Calculated properties

* SnPd3Sc2 in #164: r2SCAN meta-GGA dip position in the reflection spectrum 480 nm, reflectivity at the bottom of the spectral dip 32 %
* GaIn4Ba2Ge3 in #115: r2SCAN meta-GGA dip position in the reflection spectrum 650 nm, reflectivity at the bottom of the spectral dip 56 %
* LaMgSi in I4/mmm: r2SCAN meta-GGA dip position in the reflection spectrum 720 nm, reflectivity at the bottom of the spectral dip 44 %
* Y3Ge2 in #127: r2SCAN meta-GGA dip position in the reflection spectrum 680 nm, reflectivity at the bottom of the spectral dip 42 %
* Y6MgRu5 in Immm: r2SCAN meta-GGA dip position in the reflection spectrum 450 nm, reflectivity at the bottom of the spectral dip 39 %
* SnRuNiSc in #216: r2SCAN meta-GGA dip position in the reflection spectrum 400 nm, reflectivity at the bottom of the spectral dip 36 %
* Zn23Zr6B in #225: r2SCAN meta-GGA dip position in the reflection spectrum 420 nm, reflectivity at the bottom of the spectral dip 50 %
* LiAcPt2In in I-4m2: r2SCAN meta-GGA dip position in the reflection spectrum 480 nm, reflectivity at the bottom of the spectral dip 35 %
* Ga3ZnHf4 in #25: r2SCAN meta-GGA dip position in the reflection spectrum 460 nm, reflectivity at the bottom of the spectral dip 32 %
* TlTe2O6 in #227: r2SCAN meta-GGA dip position in the reflection spectrum 560 nm, reflectivity at the bottom of the spectral dip 1 %
* TiMn2B2 in I4/mmm: r2SCAN meta-GGA dip position in the reflection spectrum 660 nm, reflectivity at the bottom of the spectral dip 54 %
* Cu4BaGe2 in #65: r2SCAN meta-GGA dip position in the reflection spectrum 680 nm, reflectivity at the bottom of the spectral dip 48 %
* LuFe2Si2 in I4/mmm: r2SCAN meta-GGA dip position in the reflection spectrum 430 nm, reflectivity at the bottom of the spectral dip 38 %
* AlWB MAB phase: r2SCAN meta-GGA dip position in the reflection spectrum 640 nm, reflectivity at the bottom of the spectral dip 38 %
* Cu3SrP2 in #12: r2SCAN meta-GGA dip position in the reflection spectrum 720 nm, reflectivity at the bottom of the spectral dip 39 %
* RhMgSi2 in #63: r2SCAN meta-GGA dip position in the reflection spectrum 620 nm, reflectivity at the bottom of the spectral dip 46 %
* ZnFr3F6 in #225: r2SCAN meta-GGA dip position in the reflection spectrum 750 nm, reflectivity at the bottom of the spectral dip 0.0 %
* Pr4C2Cl5 in #71: r2SCAN meta-GGA dip position in the reflection spectrum 520 nm, reflectivity at the bottom of the spectral dip 26 %
* Mg2LaN2 in #164: r2SCAN meta-GGA dip position in the reflection spectrum 580 nm, reflectivity at the bottom of the spectral dip 13 %
* CrLiAsO in #51: r2SCAN meta-GGA dip position in the reflection spectrum 570 nm, reflectivity at the bottom of the spectral dip 30 %
* Al3Pd2La in #191: r2SCAN meta-GGA dip position in the reflection spectrum 660 nm, reflectivity at the bottom of the spectral dip 51 %
* RhMg2GeSi in #12: r2SCAN meta-GGA dip position in the reflection spectrum 530 nm, reflectivity at the bottom of the spectral dip 44 %
* Sc2Pt9Bi in P4/mmm: r2SCAN meta-GGA dip position in the reflection spectrum 740 nm, reflectivity at the bottom of the spectral dip 55 %
* Zn8Cu6Si in #148: r2SCAN meta-GGA dip position in the reflection spectrum 430 nm, reflectivity at the bottom of the spectral dip 55 %